compound & symmetry & case & functional & remark & result \\
\hline
monoclinic HfO2 & P21/c & S on O's site next to interstitial H & HSE06 & a level of S_O–H_i may be missing & net spin moment (charge +3) 0 μB; net spin moment (charge +1) 0 μB; net spin moment (charge -1) 0 μB \\
cubic O$_3$Sc$_2$ & Ia-3 & Mg$_{\mathrm{Sc}}$ center & HSE06 & the host may rearrange around Mg_Sc(+1) & net spin moment (charge +1) 2 μB \\